First-principles data

Task: estimate the r2SCAN result for WTa (Ama2).
Answer: density of states within about 0.4 eV of the Fermi energy 0.822 states/eV per atom

Q: What does PBEsol give for Mo2W3 (110) (C2/m) (8.4 Å film)?
A: The E_vac − EF is 4.32 eV.